Calculations on orthorhombic SrMgSnSe<sub>4</sub> (Fdd2, orthorhombic) with rVV10 yield a formation energy per atom of -1.09 eV atom⁻¹.
Calculations on rhombohedral Sc<sub>3</sub>CrO<sub>6</sub> (R-3, rhombohedral) with r²SCAN+D4 yield a site-resolved spin magnetic moment of Cr of 2.42 μ_B.